## triclinic FrRb11O11C12N12Se [P1, #1]
r²SCANh results
density ρ: 3.12 g/cm3
energy relative to competing phases: 60 meV/atom

## rhombohedral NbScN2 [R-3m, #166]
GGA-PBEsol results
density ρ: 6.46 g/cm3
DOS at the Fermi level: 0.36 per eV per atom

## rhombohedral Sn2K2O3
HSE results
computed lowest direct bandgap: 1.73 eV
computed E_gap with SO coupling: 1.63 eV

## Er10ZrCoNi7Bi11 [P1], (001) surface
r²SCAN results
remark: on the second side of (001), C next to Er and Ni, H to Ni
DFT-r2SCAN reaction barrier for CH4 dissociation from the adsorbed molecular precursor: 0.42 eV
r2SCAN CH4(g) dissociative chemisorption barrier: 0.20 eV
r2SCAN dissociative adsorption energy of CH4 (adjacent fragments): -0.30 eV
TS energy for CH4 bond scission calculated with the r2SCAN meta-GGA: 0.20 eV

## Be4PoSe3 [Pmn21]
HSE results
computed lowest direct bandgap: 1.95 eV
computed E_gap with SO coupling: 1.69 eV

## CsBa8O8 [Cmmm]
r²SCAN+rVV10 results
net spin moment: 0.00 Bohr magnetons per atom

## monoclinic V7LiO16 [P21/m, #11]
r²SCAN results
ΔH_f: -2.56 eV atom⁻¹

## orthorhombic Ca2TaP3O12 [Fddd, #70]
r²SCAN results
density ρ: 4.50 g/cm3
energy relative to competing phases: 49 meV/atom
cohesion energy: 5.99 eV atom⁻¹

## NaPd3Si2 [P6/mmm]
r²SCAN results
net spin moment: 0.00 Bohr magnetons per atom

## tetragonal In3Rh [P42/mnm, #136]
r²SCAN results
shear modulus: 49 GPa
modulus of elasticity: 125 GPa

## trigonal AlGa2Ni2 [P-3m1, #164], H interstitial defect
r²SCAN results
interstitial hydrogen binding energy: -0.67 eV
relaxation volume of one H interstitial: 2.7 Å^3
change in total magnetization of the cell upon insertion of one H atom: 0.00 μ_B

## CoBi3 [P21/c]
r²SCAN results
site magnetic moment (max.): 0.71 μ_B
volume magnetization μ_0M: 0.00 T
magnitude of the spin polarisation P at the Fermi energy: 0.00 %
energetic preference for ferromagnetism over the lowest-lying alternative ordering: -13 meV per magnetic atom

## orthorhombic AgHf2B3 [Cmcm, #63]
r²SCAN results
net spin moment: 0.00 Bohr magnetons per atom

## tetragonal NiTb4Li [P4/mcc, #124]
r²SCAN results
remark: 4f moments left out; the magnetic order is undecided
site magnetic moment (max.): 0.09 μ_B
volume magnetization μ_0M: 0.07 T
magnitude of the spin polarisation P at the Fermi energy: 4 %
energetic preference for ferromagnetism over the lowest-lying alternative ordering: 3 meV per magnetic atom

## orthorhombic PtGd2 [Pnma, #62]
r²SCAN results
remark: the magnetic order is undecided
net spin moment: 5.08 Bohr magnetons per atom

## TaMo7Ge4Si12 [I4/mmm]
r²SCAN results
net spin moment: 0.00 Bohr magnetons per atom

## tetragonal CdAu6Pd(114) slab [I4/mmm, #139]
r²SCAN results
surface formation energy: 0.93 J m⁻²

## tetragonal NbTaC2(001) slab [I41/amd, #141]
r²SCAN results
surface formation energy: 1.56 J m⁻²

## rhombohedral Ti2ScGeN2(10-14) slab [R-3m, #166]
RPBE results
DFT-RPBE adsorption energy E_ads of H: 0.18 eV

## hexagonal HgCaC4 [P6/mmm, #191]
r²SCAN+rVV10 results
density ρ: 5.65 g/cm3
energy relative to competing phases: 14 meV/atom
cohesion energy: 5.82 eV atom⁻¹
DOS at the Fermi level: 0.20 per eV per atom

## ScTi2TaC4 [R-3m]
r²SCAN results
cell volume per atom: 11.0 Å3/atom

## rhombohedral TaNaB3 [R-3m, #166]
r²SCAN results
shear modulus: 57 GPa
modulus of elasticity: 144 GPa

## orthorhombic PbIn3AuK [Cmcm, #63]
r²SCAN results
net spin moment: 0.00 Bohr magnetons per atom

## orthorhombic Fe6HfSi4P2 [Immm, #71]
r²SCAN results
density ρ: 7.21 g/cm3
cohesion energy: 4.91 eV atom⁻¹
DOS at the Fermi level: 0.397 per eV per atom